- 2H-SnS$_2$, biaxial ε$_∥$ = -0.8%, (10$\bar{1}$0) plane: r²SCAN+rVV10 strain energy E$_s$ 0.903 meV/atom, average in-plane stress (σ$_{xx}$ + σ$_{yy}$)/2 (tensile > 0) -0.719 GPa
- K$_2$CsI$_3$ in P$\bar{3}$m1: WC V/N 47 Å³ per atom